FeSeO4 (Cmcm) was studied in r2SCAN+U, where its shear modulus equals 36 GPa and its elastic modulus equals 91 GPa.
Within DFT-r2SCAN, La3ZnO (Cmcm) is found to have a shear modulus of 25 GPa and an elastic modulus of 66 GPa.
Within DFT-r2SCAN, CuZr₃C (Cmcm, orthorhombic) is found to have a shear modulus of 68 GPa and an elastic modulus of 176 GPa.
Within r2SCAN+rVV10, Ho4GaSe3 (Pm-3m) is found to have a shear modulus of 51 GPa and an elastic modulus of 128 GPa.
Ga₃Hf₂Sc (Imm2, orthorhombic) was studied in DFT-r2SCAN, where its shear modulus equals 70 GPa and its elastic modulus equals 174 GPa.
Ti₉O₂N₄ (P-3c1, trigonal) was studied in DFT-r2SCAN, where its shear modulus equals 138 GPa and its elastic modulus equals 345 GPa.
Within DFT-r2SCAN, Cu (Fm-3m) is found to have a shear modulus of 58 GPa and an elastic modulus of 154 GPa. Experiment gives it a shear modulus of 48.3 GPa (293 K, 99.9% purity) and a Young's modulus of 130 GPa (soft).
PdScGe (P-62m, hexagonal) was studied in DFT-r2SCAN, where its shear modulus equals 61 GPa and its elastic modulus equals 159 GPa.
MnNaCl₄ (C2/c, monoclinic) was studied in r2SCAN+rVV10, where its shear modulus equals 10 GPa and its elastic modulus equals 25 GPa.
K4ThO4 (P-1) was studied in DFT-r2SCAN, where its shear modulus equals 10 GPa and its elastic modulus equals 26 GPa.
Ti4NbIn3 (I4/mmm) was studied in DFT-r2SCAN, where its shear modulus equals 49 GPa and its elastic modulus equals 129 GPa.
Within DFT-r2SCAN, CuNbTi (P4/nmm, tetragonal) is found to have a shear modulus of 54 GPa and an elastic modulus of 145 GPa.
Within DFT-r2SCAN, Zn₅Au₅Sr₂ (Pmmm, orthorhombic) is found to have a shear modulus of 30 GPa and an elastic modulus of 81 GPa.
Ruddlesden-Popper Mo₂Sr₃O₇ (I4/mmm, tetragonal) was studied in DFT-r2SCAN, where its shear modulus equals 75 GPa and its elastic modulus equals 195 GPa.
Ta₂HfTe₆ (C2/m, monoclinic) was studied in r2SCAN+rVV10, where its shear modulus equals 24 GPa and its elastic modulus equals 57 GPa.
Within r2SCAN+rVV10, InSiP (Imm2, orthorhombic) is found to have a shear modulus of 43 GPa and an elastic modulus of 108 GPa.